Task: estimate the RPBE//rev-vdW-DF2 result for CHCCHCC(a) → CHCC(a) + CHC(a), CoAl(110), Al/Co termination (remark: not checked against measurements).
Answer: ΔE of reaction with adsorbates at infinite separation 0.99 eV

Q: What does CCSD(T)//ωB97X-D3(BJ) give for the gas-phase dissociative ionization e⁻ + AsH2(NEt2) → AsH2 + NEt2⁺ (rearranged) + 2 e⁻ (remark: not checked against measurements)?
A: The thermochemical threshold E_th(0 K) is 7.36 eV.